DFT results

crystal; symmetry; functional; a-axis length [Å]; cell length c [Å]; mass density [g/cm³]; nearest-neighbor distance averaged over all atoms [Å]
MnFe2Ni; R-3m; r²SCAN; 2.606; 24.94; 7.653; 2.530